Calculated properties

With PET-OMat-S (machine-learned potential), we obtain for TaCoSn (P-62m) a single-crystal elastic constant C44 of 91.82 GPa and a Poisson's ratio (Hill) of 0.409.
Calculations on Mg₂Pt₉Sc (R3̄m) with MACE-MPA-0 (machine-learned potential) yield a single-crystal elastic constant C44 of 6.51 GPa and a Poisson's ratio (Hill) of 0.425.
Calculations on Al₆CrHf (P4/mmm) with DFT-r2SCAN (remark: doubtful) yield a single-crystal elastic constant C44 of 98.50 GPa, a μ_orb of the most magnetic element of 0.002 μB, a Poisson's ratio (Hill) of 0.171, a longitudinal acoustic velocity (polycrystalline average) of 6.693 km s⁻¹, a transverse acoustic velocity vT in polycrystalline form of 4.218 km s⁻¹ and an elastic Debye temperature θD of 550.2 K.
Calculations on CoRhTaZn (I4̄m2) with SevenNet-0 (machine-learned potential) yield a single-crystal elastic constant C44 of 39.66 GPa, a Poisson's ratio (Hill) of 0.428, a longitudinal acoustic velocity (polycrystalline average) of 4.339 km s⁻¹, a transverse acoustic velocity vT in polycrystalline form of 1.538 km s⁻¹ and an elastic Debye temperature θD of 215.6 K.
Calculations on Hf7Ni6 (R-3m) with SevenNet-l3i5 (machine-learned potential) yield a single-crystal elastic constant C44 of 5.01 GPa and a Poisson's ratio (Hill) of 0.421.
Calculations on Al₅Co₄Mn (P4/mmm) with PET-OMat-S (machine-learned potential) yield a single-crystal elastic constant C44 of 138.3 GPa, a Poisson's ratio (Hill) of 0.258, a longitudinal acoustic velocity (polycrystalline average) of 6.990 km s⁻¹, a transverse acoustic velocity vT in polycrystalline form of 3.993 km s⁻¹ and an elastic Debye temperature θD of 579.1 K.
Calculations on La10Ag8ZnAu (I4/mmm) with SevenNet-0 (machine-learned potential) yield a single-crystal elastic constant C44 of 10.36 GPa, a Poisson's ratio (Hill) of 0.414, a longitudinal acoustic velocity (polycrystalline average) of 2.913 km s⁻¹, a transverse acoustic velocity vT in polycrystalline form of 1.118 km s⁻¹ and an elastic Debye temperature θD of 124.4 K.
Calculations on Al₂N₂NbZr₃ (P3m1) with PET-MAD-S 1.6 (machine-learned potential) yield a single-crystal elastic constant C44 of 119.0 GPa, a Poisson's ratio (Hill) of 0.221, a longitudinal acoustic velocity (polycrystalline average) of 6.955 km s⁻¹, a transverse acoustic velocity vT in polycrystalline form of 4.162 km s⁻¹ and an elastic Debye temperature θD of 546.1 K.